First-principles data

PET-OMat-S (machine-learned potential) predicts that Pt3PdNi4 [P4mm] has a formation energy of -0.06 eV/atom.

PET-OMat-S (machine-learned potential) predicts that C2Nb3Ta [Pmn21] has a formation energy of -0.54 eV/atom.

MS0 predicts that Hf3Se8Ti [P1] (remark: doubtful: it includes the strain energy of another functional's geometry) has a formation energy of -1.13 eV/atom.

r2SCAN+rVV10 gives Ba3NiRu2Ir3Sb4As2 [C2] (remark: doubtful: it includes the strain energy of another functional's geometry) a formation energy of -0.60 eV/atom.

r2SCAN meta-GGA gives C2Hf3N3Zr2 [R3m] a formation energy of -1.65 eV/atom.

r2SCAN meta-GGA gives Ag3VTe4 [P-43m] a formation energy of -0.20 eV/atom.

PBEsol+D3 gives a 2D slab of AsSe2 [C2/m] (1L nanosheet) (remark: doubtful: it includes the strain energy of another functional's geometry) a formation energy of 0.07 eV/atom.

r2SCAN meta-GGA predicts that Y8TeSeS8 [P-1] has a formation energy of -2.24 eV/atom.

HSE06+D3(BJ) gives Se5Zr [Cmcm] a formation energy of -0.78 eV/atom.

r2SCAN+rVV10 predicts that thortveitite-type cobalt pyrophosphate (remark: doubtful: it includes the strain energy of another functional's geometry) has a formation energy of -2.02 eV/atom.

rVV10 gives Al2In2STe5 [Cm] a formation energy of -0.38 eV/atom.

PET-MAD-S 1.6 (machine-learned potential) gives GeNSc6Sn [F-43m] a formation energy of -0.89 eV/atom.

r2SCAN+rVV10 gives CaMgO4 [P21/c] (remark: doubtful: it includes the strain energy of another functional's geometry) a formation energy of -2.07 eV/atom.

DFT (PBEsol) predicts that Cu4Al [I4/m] has a formation energy of -0.16 eV/atom.

HSE06 hybrid DFT predicts that O5Sc2Zn2 [P-3m1] has a formation energy of -2.58 eV/atom.

DFT (PBEsol) predicts that GeO8Zr3 [P-43m] has a formation energy of -3.09 eV/atom.